Simulation summary

Task: estimate the HSE06 result for monoclinic ordered GeSe<sub>0.5</sub>S<sub>0.5</sub> (space group Pm) (remark: doubtful: it includes the strain energy of another functional's geometry).
Answer: GeS–GeSe mixing energy (R3m endmembers as reference) 2.975 meV/atom